Computed values

SrCaSn2TeS3 (space group Pm, #6) by DFT-PBEsol (remark: doubtful: the cells may differ in a second way, such as a distortion that only some of them made, so their differences needn't come from the stated change) => mean clamped-ion dielectric constant 8.948